Calculated properties

Task: estimate the r²SCAN+rVV10 result for PbHfO$_{3}$ (lead hafnium oxide) [R3c].
Answer: formation energy -2.82 eV per atom

Task: estimate the DFT (r2SCAN) result for Nd$_{6}$Mg$_{3}$O$_{2}$N$_{2}$Se$_{6}$F$_{2}$ [P-1].
Answer: volume 20.3 Å³ per atom